## oxygen on Ru(0001), after 3 L of O2 at 400 K
the mean of r2SCAN and BEEF-vdW results
adsorption energy of the last-adsorbed oxygen atoms: -2.85 eV
average O adsorption energy: -2.84 eV